Computed values

DFT-PBEsol gives SrCaZnPAs (space group Cmc21) a calculated largest energy gap near the Fermi level of 0.660 eV and a calculated HOMO-LUMO energy gap ΔE_HL of 0.660 eV. r²SCAN-L predicts that Mg2SiO4 (space group P-3m1) has a calculated largest energy gap near the Fermi level of 5.224 eV and a calculated HOMO-LUMO energy gap ΔE_HL of 5.224 eV. In the lab, Mg2SiO4 (forsterite, Pnma) shows a band gap of 8.8 eV. N12 gives HfGe2SiO8 (space group Pm) a calculated largest energy gap near the Fermi level of 1.983 eV and a calculated HOMO-LUMO energy gap ΔE_HL of 1.983 eV. hybrid DFT (HSE06) gives a neutral I-on-Cl antisite defect (ICl) in In4ClI3 (space group Cmmm) (32-site supercell) (remark: doubtful: the cell's symmetry or starting geometry may have kept it from a lower structure) a calculated largest energy gap near the Fermi level of 1.482 eV and a calculated HOMO-LUMO energy gap ΔE_HL of 1.482 eV.